Calculated properties

## gas-phase electron-impact dissociative ionization e + W(CO)3(NH3) → W(CO)3⁺ + NH3 + 2e
CCSD(T)//ωB97X-D3(BJ) results
remark: not checked against measurements
thermochemical threshold at 0 K: 9.70 eV

## reaction Ti(CH3CH(CH3)O)4* → Ti(CH3CH(CH3)O)3(CH3C(CH3)O)* + H* on Si-terminated C54-TiSi2(111) precovered with 4.4 I per nm², in-plane cell area 1.82 nm²
RPBE//rev-vdW-DF2 results
remark: it binds differently on the clean surface
coverage-induced shift of the transition-state energy from its clean-surface value, both relative to the gas phase: 0.79 eV

## gas-phase dissociation BMe3(OMe2) → BMe3 + Me2O
PBE0-D3(BJ)//ωB97X-D3(BJ) results
remark: not checked against measurements
bond cleavage energy at 0 K: 0.13 eV

## amorphous InZnO_x (In/Zn = 1/3), Zn atom (bonded to 4 O; 3.86 Å from the defect) at an O vacancy with one H 2.1 Å away (charge -1; as H on metal; the missing O was bonded to 2 In and 2 Zn; the metals nearest to the vacant site are Zn at 1.7 Å, In at 2.0 Å, Zn at 2.3 Å, In at 2.6 Å and Zn at 2.6 Å)
DFT-r2SCAN results
remark: such values missed their lab check; a learned potential made the glass; it may ionize in a larger cell; metals trap two of the electrons, and in HSE06 such forms are almost never as stable as charge +1
⁶⁷Zn quadrupole coupling C_Q (eQV_zz/h): 14.2 MHz
quadrupole asymmetry parameter η: 0.31